Compound  Space group  Case  Method  Remark  Result
In2GaAlO6  P-6m2  -  PBE  -  hole mass (harmonic mean over directions) 1.918 m_e
HfNiSn  F-43m  on the lattice of HfPdSn  PBE  -  hole mass (harmonic mean over directions) 0.526 m_e; largest spin moment on one atom 0.000 μB
LiAg$_3$H$_4$F$_8$  No. 166  -  LDA  doubtful  hole mass (harmonic mean over directions) 7.391 m_e
ordered Hf$_{0.5}$Ti$_{0.5}$O$_2$  No. 26  -  r2SCAN  -  hole mass (harmonic mean over directions) 3.739 m_e
CuPt-ordered Ga$_{0.5}$Al$_{0.5}$As  -  +0.75% strain applied along the [0001] axis  r2SCAN  -  hole mass (harmonic mean over directions) 0.183 m_e; energy relative to the unstrained cell 0.530 meV/atom; uniaxial stress, positive in tension 1.053 GPa
Li$_2$GeTeO$_6$  No. 146  +1% equibiaxial strain in (0001)  PBE  -  hole mass (harmonic mean over directions) 2.270 m_e; energy relative to the unstrained cell 1.381 meV/atom; mean in-plane stress, positive in tension 2.614 GPa
In$_5$Ga$_3$Se$_5$S$_3$  No. 6  under biaxial strain of +3% in the (001) plane, other dimensions fixed  r²SCAN+D3(BJ)  -  hole mass (harmonic mean over directions) 0.274 m_e; energy relative to the unstrained cell 15.00 meV/atom; mean in-plane stress, positive in tension 2.924 GPa
Na2AlInSi4O12  C2  +2.4% biaxial strain in the (001) plane, other dimensions held  PBE  -  hole mass (harmonic mean over directions) 3.425 m_e; energy relative to the unstrained cell 7.623 meV/atom; mean in-plane stress, positive in tension 4.483 GPa
beta-Ge3N4  P63/m  -1.5% uniaxial strain along [0001]  PBEsol  doubtful  hole mass (harmonic mean over directions) 3.089 m_e
GaSBr  -  two-dimensional structure  PBE  -  hole mass (harmonic mean over directions) 0.463 m_e
Na$_2$KS$_3$  No. 38  -  PBE  -  hole mass (harmonic mean over directions) 1.433 m_e
CdF$_2$  No. 136  -  PBE+U  doubtful  hole mass (harmonic mean over directions) 2.875 m_e
ZrPtS$_4$  No. 10  -3% equibiaxial strain in (100)  PBE+D3(BJ)  -  hole mass (harmonic mean over directions) 0.529 m_e; energy relative to the unstrained cell 17.39 meV/atom; mean in-plane stress, positive in tension -4.704 GPa
IF3  Cmc21  -  revTPSS  -  hole mass (harmonic mean over directions) 1.448 m_e
Cu3TaAs2I2  Cmm2  +0.75% biaxial strain in the (010) plane  r2SCAN  -  hole mass (harmonic mean over directions) 0.441 m_e
AsSbSTe$_2$  -  two-dimensional structure, biaxial strain ε$_∥$ = +3%  PBE+D3(BJ)  -  hole mass (harmonic mean over directions) 0.545 m_e; energy relative to the unstrained cell 14.84 meV/atom; mean in-plane stress, positive in tension 2.509 N/m
LiGaO$_2$  No. 33  +1% equibiaxial strain in (010)  PBE  -  hole mass (harmonic mean over directions) 1.207 m_e; energy relative to the unstrained cell 0.990 meV/atom; mean in-plane stress, positive in tension 1.615 GPa
BaAl$_2$HfO$_6$  No. 155  at a pressure of 4.5 GPa  PBE  doubtful  hole mass (harmonic mean over directions) 1.064 m_e
AlTaO$_4$  No. 115  at a pressure of 16 GPa  PBE  doubtful  hole mass (harmonic mean over directions) 1.101 m_e
LiLaSb$_2$O$_7$  No. 119  -3% equibiaxial strain in (001)  SCAN  doubtful  hole mass (harmonic mean over directions) 3.298 m_e
ZnIn2S4  I-4  -  PBE+D3  -  hole mass (harmonic mean over directions) 0.396 m_e; shear modulus (Hill average) 21.20 GPa; Young's modulus (Hill average) 54.21 GPa; elastic constant C11 56.20 GPa; elastic constant C12 36.48 GPa
rocksalt SrSe  -  +1.2% strain applied along the [001] axis  PBEsol  -  hole mass (harmonic mean over directions) 0.404 m_e; energy relative to the unstrained cell 1.252 meV/atom; uniaxial stress, positive in tension 1.147 GPa
MnNiP$_2$S$_6$  No. 5  -  rev-vdW-DF2  doubtful: the gap is so narrow that the bands may be inverted  hole mass (harmonic mean over directions) 0.736 m_e
MgZn$_2$Te$_3$  No. 115  -  PBEsol  -  hole mass (harmonic mean over directions) 0.281 m_e